Within r2SCAN, an H interstitial near the Al2O3/In0.5Ga0.5As(110) interface (0.3 Å into the amorphous Al2O3 from interface 2, the lower (110) face of In0.5Ga0.5As against Al2O3, bonded to 1 As at charge +1, bonded to 1 As at charge -1) (remark: one site in one model; shallow levels aren't counted) is found to have a stable charge across the gap of In0.5Ga0.5As of 1 e.